Computed values

We ran r2SCAN on monoclinic Ga4Sn2Sr in C2/c and found that its lightness in the CIE L*a*b* color space is 86, its CIE a* is 1, its b* coordinate in CIELAB colour space is 1 and its C* (CIELAB color) is 1. When monoclinic Fe5Ni7 in C2/m is calculated with r2SCAN, the C11 is 339 GPa, the C12 is 187 GPa, the C13 is 105 GPa, the C22 is 260 GPa, the C23 is 113 GPa and the C33 is 359 GPa. We ran r²SCAN+U on tetragonal Cr4F12W in I4/mmm and found that its mean Cr Bader volume is 11.6 Å³, its mean W Bader volume is 10.8 Å³ and its mean F Bader volume is 14.3 Å³. We ran r²SCAN + spin-orbit coupling on RbKTi4(PO4)6 in R-3 and found that its spin-splitting energy ΔE (VB) is 0.00 meV, its k-linear spin-splitting coefficient of the valence band is 0.00 eV Å, its conduction band spin-splitting energy is 0.00 meV and its conduction-band spin-splitting constant α is 0.00 eV Å. We ran r²SCAN+rVV10 shifted to the HSE06 gap on monoclinic F3InMg in C2/m and found that its refractive index at 589 nm at 36° to the c axis is 1.76, its index of refraction at 589 nm along a principal axis tilted 51° from a is 2.20 and its refractive index along the b axis at 589 nm is 2.34. We ran r2SCAN on Ca3Rh8In in R3m and found that its unscreened Drude plasma energy is 4.19 eV, its minimum unscreened plasma energy over polarizations is 3.99 eV, its ħω of the lowest plasmon is 10.03 eV, its −ε1/ε2 at 633 nm is 0.61, its solar absorptance of an opaque sample is 30 % and its daylight transmittance of a 10 nm film is 21 %. When rhombohedral KPd2Se3 in R-3m is calculated with r²SCAN+rVV10, the m*_DOS (electrons) is 0.67 m_0, the effective density of states in the conduction band at 300 K is 1.4e+19 per cm³, the energy separation between the two lowest conduction bands is 0.32 eV, the valence-band hole effective mass is 1.8 m_0, the density of states effective mass of holes is 6.9 m_0 and the valence band effective density of states Nv at 300 K is 4.6e+20 per cm³. When hexagonal Hf2N2S in P6_3/mmc is calculated with r2SCAN, the Pugh's ratio B/G is 2.29, the longitudinal wave speed cL is 5.40 km s⁻¹, the transverse wave speed cT is 2.84 km s⁻¹, the average sound velocity is 3.18 km s⁻¹, the Debye temperature is 390 K and the minimum lattice thermal conductivity is 1.1 W m⁻¹ K⁻¹. We ran r2SCAN on hexagonal Ga2IrMg6 in P-62m and found that its average Bader charge of Mg is 1.48 e, its average Bader charge of Ir is -4.07 e and its average Bader charge of Ga is -2.41 e. When C16H12N2O6Zn in P-1 is calculated with r²SCAN + spin-orbit coupling, the spin-splitting energy ΔE (VB) is 0.00 meV, the k-linear spin-splitting coefficient of the valence band is 0.00 eV Å, the conduction band spin-splitting energy is 0.00 meV and the conduction-band spin-splitting constant α is 0.00 eV Å. When triclinic AuInTe2 in P-1 is calculated with r²SCAN+rVV10, the ΔEf is -0.24 eV/atom. When CaYNiO4 in I4mm is calculated with r²SCAN+U, the plasma energy ħω_p is 2.12 eV, the square root of the mean-square Fermi velocity is 3.99 ×10⁵ m/s, the ρ0λ product is 47.2 ×10⁻¹⁶ Ω m², the lowest plasma frequency ωp is 0.84 eV, the largest principal value of ωp is 2.52 eV and the product of resistivity and electron mean free path along the most favourable axis is 33.7 ×10⁻¹⁶ Ω m².